Simulation summary

OH on Se's site in free-standing monolayer WSe2 (2H) under 2% biaxial compression; DFT-HSE06 (remark: such values missed their lab check); transition level above valence band (+1/0): 1.44 eV; transition level below conduction band (+1/0): 0.71 eV; transition level relative to the vacuum level (+1/0): -3.96 eV; transition level above valence band (0/-1): 1.95 eV; transition level below conduction band (0/-1): 0.20 eV; transition level relative to the vacuum level (0/-1): -3.45 eV